bare Mo(110), surface Mo atom (bonded to 10 Mo, and to 2 C of the adsorbate; 0.1 Å above the adsorbate-free surface's top heavy atom) beside reacted PhSH (split into C6H5S (on Mo) and H (on Mo)), coverage 0.89 per nm²; r²SCAN on r²SCAN+rVV10 geometries (remark: other products may be lower); ground-state partial charge on Mo from Bader analysis 0.28 e; net Bader charge of the core-ionized molybdenum atom, core-hole charge included -0.18 e